Calculations on the etch step HCl(g) → Cl (on 1 Zn) + H (on 1 O) (HCl splitting its H-Cl bond, starting over Zn and O) on bare wurtzite ZnO(10-10) (1.34 nm² cell) with r²SCAN+rVV10 (remark: charges from the smooth valence density) yield a net Bader charge on the atoms originating from the gas, with the products adsorbed of 0.02 e.

With HSE06 + transition-state theory with a kT/h prefactor, we obtain for normal Zn-O bond near the interface of a-HfO2 on a-InGaZnO4 (0.4 Å into the amorphous HfO2 from interface 1, total charge 0, reaction: Zn-O + H2 → Zn-H + H-O) (remark: one path at one site in one model; the reactants have a lower arrangement; not checked against measurements) a lg(kf/s⁻¹), ZPE-corrected, at 125 °C of 4.5 and a lg(kf/s⁻¹), ZPE-corrected, at 400 °C of 8.2.